Calculated properties

We ran DFT-PBE on CaPt2Al9 (#191) (-2% (0001) biaxial strain) and found that its density of states within about 0.4 eV of the Fermi level is 0.301 states/eV per atom, its energy relative to the unstrained cell is 9.985 meV/atom and its mean in-plane stress, positive in tension is -4.306 GPa.